Simulation summary

HSE06-D3(BJ) run on α-cristobalite SiO2(101) surface with 4.9 single silanol groups per nm², band of the Si-O stretch of OH bonded to Si (mixed with the motion of the slab's own bonds; the higher in wavenumber of 2 such; one mode per cell) at the reacting site before the step O-HfCl3* + H2O2 → O-HfCl2(OOH)* + HCl (earlier: HfCl4 binds at O-H and loses Cl as HCl), cell covering 1.6 square nanometres (remark: not checked against measurements) finished: IR intensity per cell with the field normal to the surface = 8.7 km/mol